Computed values

With MACE-MPA-0 (machine-learned potential), we obtain for Sr2Sn3O8 (space group #12) a compression modulus of 100 GPa.

With PET-OMat-S (machine-learned potential), we obtain for Ta4WMn5 (space group P4/mmm) a compression modulus of 233 GPa.

Calculations on Mn2NbGe (space group #40) with PBEsol yield a compression modulus of 231 GPa.

With PBEsol, we obtain for Ir2Pd3 (space group #166) a compression modulus of 265 GPa.

With PET-OMAD-S (machine-learned potential), we obtain for Sr4In2Au6SnGe7 (space group #121) a compression modulus of 71 GPa.

With PET-OMAD-S (machine-learned potential), we obtain for Cu2HgSiTe2S2 (space group #42) a compression modulus of 60 GPa.

With rev-vdW-DF2, we obtain for Al4Si4Te3Se (space group #6) a compression modulus of 33 GPa.

With LDA, we obtain for RhNiCu4 (space group #123) a compression modulus of 226 GPa.

Calculations on CuNiAl12 (space group #148) with PET-OMat-S (machine-learned potential) yield a compression modulus of 91 GPa.

With rVV10, we obtain for FeTa2S6 (space group #8) a compression modulus of 52 GPa.

With PBEsol, we obtain for Ba3WO6 (tribarium tungstate) (space group #14) a compression modulus of 105 GPa.

With MACE-MPA-0 (machine-learned potential), we obtain for TaMnNi5Rh (space group #47) a compression modulus of 216 GPa.

Calculations on CdSnBi2 (space group I-42d) with PBEsol yield a compression modulus of 37 GPa.

With HSE06, we obtain for CuIn2 (space group #225) a compression modulus of 60 GPa.

With PBEsol, we obtain for ZrTi2NiSi4 (space group #6) a compression modulus of 154 GPa.

With PBEsol, we obtain for Ti2V3Fe (space group #166) a compression modulus of 186 GPa.

Calculations on Hf4PtPd (space group #123) with PBEsol yield a compression modulus of 156 GPa.

Calculations on CsK2InBr4 (space group #139) with r2SCAN yield a compression modulus of 15 GPa.

With PET-OMAD-S (machine-learned potential), we obtain for AgCuSn (space group I4/mmm) a compression modulus of 88 GPa.

With PBEsol, we obtain for TiTaMnIr (space group #216) a compression modulus of 249 GPa.

With PET-OMat-S+D3(BJ) (machine-learned potential), we obtain for Al3GaSe4TeS (space group #6) a compression modulus of 27 GPa.

With PET-OMat-S (machine-learned potential), we obtain for Co2Pd3Ni (space group #156) a compression modulus of 177 GPa.

Calculations on CoPdZrSi2 (space group #22) with HSE06 yield a compression modulus of 190 GPa.

Calculations on Sc2ZrIn (space group #119) with MACE-MPA-0 (machine-learned potential) yield a compression modulus of 70 GPa.